Simulation summary

According to rev-vdW-DF2, adsorbed CH$_{3}$CH$_{2}$OH on Mo(110) with preadsorbed CO at 10.7 per nm² (supercell area of 1.12 nm²) has a shortest bond from adsorbate O to surface Mo of 2.21 Å, a longest C-H bond length within the adsorbate of 1.10 Å, a C-C bond length within the adsorbate of 1.51 Å, a C-O bond length within the adsorbate of 1.48 Å and a O-H bond length within the adsorbate of 0.98 Å.